CuAu-type NbIr, Hf_Nb defect, 1 in every 16 substituted / DFT-PBEsol / DOS near EF (about ±0.4 eV) 0.822 states/eV per atom
ordered BeMg₀.₅Zn₂.₅S₄ (Amm2, No. 38) / SOGGA11 / enthalpy of formation -0.8 eV per atom
Sr2Ni2SbAsN (P1) / MACE-MPA-0 (machine-learned potential) / mixing energy relative to Sr₂Ni₂As₂N and Sr₂Ni₂Sb₂N in the C2/m structure 15.59 meV/atom
Li₂CdGeS₄(010) surface (Pmn2₁, No. 31), film thickness 13.6 Å / HSEsol / EA 3.2 eV
FrRb₃Te₂ (P-4m2, No. 115), I_Te defect, 1 in every 8 substituted / TASK / calculated width of the largest electronic gap close to EF 2.947 eV / calculated ε(lowest unoccupied) − ε(highest occupied) 0.764 eV
Ni₃CuAl₂(110) surface (P4/mmm, No. 123), film thickness 4.1 Å / HISS / DOS near EF (about ±0.2 eV) 0.368 states/eV per atom
YMnSiN (P4/nmm, No. 129) / vdW-DF2 / DOS near EF (about ±0.2 eV) 0.483 states/eV per atom / spin polarization around the Fermi energy 48.98 % / highest spin magnetic moment among all atomic sites 1.253 Bohr magnetons
Sc₂S (P4/nmm, No. 129), Oᵢ (q = 0) defect, 24-atom supercell, S-rich conditions / DFT (LDA) (remark: doubtful: it includes the strain energy of another functional's geometry) / defect formation enthalpy ΔHf -6.3 eV
MnAl (Pm-3m, No. 221) / LDA (VWN) / net magnetization 1.0 μB/atom
NbVN₂(100) surface (Imm2, No. 44), film thickness 5.7 Å / DFT (r2SCAN) (remark: doubtful) / net magnetization 0.2 μB/atom
GaAl2PAs2 (Immm), (001) surface, 17.0 Å film / optB88-vdW / DOS near EF (about ±0.2 eV) 0.398 states/eV per atom
stannite Cu2CdSnS4 (I-42m) / WC / calculated width of the largest electronic gap close to EF 0.415 eV / calculated ε(lowest unoccupied) − ε(highest occupied) 0.000 eV; vs experiment: band gap 1.4 eV (tetragonal)
MgHfN₂(10-10) surface (R-3m, No. 166), film thickness 3.7 Å / HSE03 / calculated band gap 1.2 eV
Sr₂Cu₄Ga₃Sn (P-4m2, No. 115), V_Cu (q = 0) defect (site 1 of 3), 30-atom supercell, referenced to the pure elements / DFT (r2SCAN) / defect formation enthalpy ΔHf 0.6 eV
Fe₅Ni₄Ir₂Ga (P1, No. 1) / DFT-PBEsol / crystal density 11.52 g/cc / ⟨dNN⟩ 2.482 Å / length of lattice vector a 4.377 Å / lattice constant b 5.122 Å / c 6.730 Å / mean bond length at the Ni site for 12-fold coordination 2.537 Å
K₄H₃F (I4/mmm, No. 139) / DFT (r2SCAN) / enthalpy of formation -0.9 eV per atom